DFT results

formula, space group, functional, "electrons per atom (filled shells, Au 5d)", "band centre from the Fermi level (filled shells, Au 5d) [eV]", "electrons per atom (filled shells, Bi 6s)", "band centre from the Fermi level (filled shells, Bi 6s) [eV]", "electrons per atom (filled shells, Bi 6p)", "band centre from the Fermi level (filled shells, Bi 6p) [eV]"
AuBiSb, C2, r²SCAN+rVV10, 9.6, -4.69, 1.9, -11.10, 3.2, -3.05